Calculated properties

tetragonal CaInSe₂ (P4/mmm, tetragonal)
functional: SG4
volume: 25 Å³ per atom

cubic Ba₂GaVO₆ (Fm3̄m, cubic)
functional: DSH
computed Eg: 3.6 eV

trigonal In₂GaAs₂Sb (P3̄m1, trigonal)
functional: r2SCAN
ρλ product along [001]: 14.94 10⁻¹⁶ Ω m²

CuFeSe2 (P-4m2)
functional: rVV10
remark: not the ground state; without LO-TO splitting
highest optical phonon frequency at Γ: 248 cm⁻¹

tetragonal ScInAl₂N₄ (P4̄m2, tetragonal)
functional: PET-MAD-S 1.6 (machine-learned potential)
Voigt–Reuss–Hill shear modulus: 80.14 GPa
Young's modulus (Voigt–Reuss–Hill average): 208.0 GPa
elastic stiffness constant C11: 314.2 GPa
elastic stiffness constant C12: 56.69 GPa
elastic stiffness constant C13: 139.1 GPa
elastic stiffness constant C33: 242.1 GPa

Zr2NbC3 (I4/mmm)
functional: PBEsol
ΔHf: -0.8 eV atom⁻¹

monoclinic Mg₂BrI₃ (Pm, monoclinic)
functional: rVV10
electron band mass: 0.25 m_e

hexagonal KTaSe₂ (P6̄m2, hexagonal)
functional: HSE06
computed Eg: 1.0 eV